Simulation summary

## monoclinic CsLiPaTe4 [P21/m, monoclinic]
r2SCAN+rVV10 results
plasma frequency: 1.97 eV
root mean square (RMS) electron velocity on the Fermi surface: 5.57 ×10⁵ m/s
figure of merit ρ_0λ: 73.3 ×10⁻¹⁶ Ω m²
ħω_p,min: 0.03 eV
highest plasma frequency ω_p in any direction: 3.41 eV
resistivity scaling figure of merit ρλ for the best axis: 24.5 ×10⁻¹⁶ Ω m²

## cubic LiPaNi4 [F-43m, cubic]
r²SCAN results
plasma frequency: 1.37 eV
root mean square (RMS) electron velocity on the Fermi surface: 2.01 ×10⁵ m/s
figure of merit ρ_0λ: 55.6 ×10⁻¹⁶ Ω m²

## tetragonal MgNi5Zn4 [P4/mmm, tetragonal]
r²SCAN results
interband contribution to ε_2 at 3 eV: 6.2
interband contribution to ε_2 at 5 eV: 6.2

## tetragonal Hf5CN4 [I4/m, tetragonal]
r²SCAN results
shortest Hf–C distance: 2.25 Å
shortest Hf–N distance: 2.26 Å

## tetragonal Ca3ScMg4 [P4/mmm, tetragonal]
r²SCAN results
volume-normalized absorption cross section of a small nanosphere in water (400–700 nm): 31 μm²/μm³
volume-normalized absorption cross section of a small nanosphere in water (700–1350 nm): 7.6 μm²/μm³

## monoclinic Th2CBr3 [C2/m, monoclinic]
HSE results
calculated band gap: 0.32 eV

## Co8Zn [I4/mmm]
r²SCAN results
orbital-resolved DOS at E_F for Co 3d (eV⁻¹ per Co atom): 0.57
orbital-resolved DOS at E_F for Zn 3d (eV⁻¹ per Zn atom): 0.020

## orthorhombic La2Al4O9 [Pbam, orthorhombic]
r²SCAN results
elastic constant C44: 58.1 GPa
elastic constant C55: 64.3 GPa
elastic constant C66: 108 GPa

## MgInGaS4 [I-4]
r²SCAN results
shortest Ga–S distance: 2.29 Å
shortest Mg–S distance: 2.46 Å
shortest In–S distance: 2.48 Å

## cryolite-type sodium hexafluoronickelate(III)
r2SCAN+U results
elastic constant C46: -2.6 GPa

## tetragonal beryllium sulphate [I-4, tetragonal]
r2SCAN shifted to the HSE06 gap results
refractive index at 589 nm (E ⊥ c): 1.56
refractive index along the c axis at 589 nm: 1.55

## orthorhombic NiCu [Cmmm, orthorhombic]
r²SCAN results
magnetic moment: 0.00 μ_B/atom

## orthorhombic Ni5Pt3 [Cmmm, orthorhombic]
r²SCAN results
bulk resistivity times mean free path along the axis where the product is largest: 6.61 ×10⁻¹⁶ Ω m²
current spin polarisation P: 23 %

## orthorhombic Ti4Nb4Pt [Fmmm, orthorhombic]
r²SCAN results
orbital-resolved DOS at E_F for Ti 3d (eV⁻¹ per Ti atom): 1.11
orbital-resolved DOS at E_F for Nb 4d (eV⁻¹ per Nb atom): 0.77
orbital-resolved DOS at E_F for Pt 5d (eV⁻¹ per Pt atom): 0.22

## Ca2Cu2Ga [Immm]
r²SCAN results
compression modulus: 55 GPa

## monoclinic C28H20CoN8O12 [C2, monoclinic]
r2SCAN+rVV10 results
mean Co spin moment together with the spin it induces in its surroundings: 3 Bohr magnetons

## cubic V6CoAu [Pm-3, cubic]
r²SCAN results
average interband ε₂ between 800 and 2500 nm: 66

## monoclinic SrTe2F10 [C2/c, monoclinic]
r2SCAN+rVV10 results
mean Bader atomic volume of strontium: 16.7 Å3
mean Bader atomic volume of tellurium: 14.8 Å3
mean Bader atomic volume of fluorine: 13.3 Å3

## rhombohedral RaCN2 [R-3m, rhombohedral]
HSE results
calculated band gap: 3.59 eV

## rhombohedral LaYTeS [R3m, rhombohedral]
r2SCAN+rVV10 results
wavelength of the dip in reflectivity: 500 nm
reflectance at the dip minimum: 18 %

## YSc3Cu4 [P4/mmm]
r²SCAN results
plasma frequency: 4.79 eV
root mean square (RMS) electron velocity on the Fermi surface: 5.01 ×10⁵ m/s
figure of merit ρ_0λ: 11.2 ×10⁻¹⁶ Ω m²
ħω_p,min: 4.54 eV
highest plasma frequency ω_p in any direction: 4.90 eV
resistivity scaling figure of merit ρλ for the best axis: 11.0 ×10⁻¹⁶ Ω m²

## tetragonal Al2CrS4 [I-4, tetragonal]
r²SCAN results
bandgap pressure coefficient α_P: -26.4 meV/GPa
calculated change in band gap per unit volumetric strain: 1.13 eV
calculated change in the smallest direct energy gap per unit volumetric strain: 1.18 eV
d ln M/d ln V: 0.09
modulus of hydrostatic compression: 42.9 GPa

## trigonal Ca3Al3SbSi2O14 [P321, trigonal]
r²SCAN results
energy separation between the two highest valence bands: 0.00 eV

## monoclinic CuPdBr6 [C2/m, monoclinic]
r2SCAN+rVV10 results
average volume per atom: 27.1 Å3/atom